Simulation summary

## NaBaTiBiO6 [F-43m]
DFT-PBE results
volume: 14.0 Å³/atom

## MgCd3Cu2O6 [P3m1], +1.6% biaxial strain in the (0001) plane
DFT-PBEsol results
volume: 13.6 Å³/atom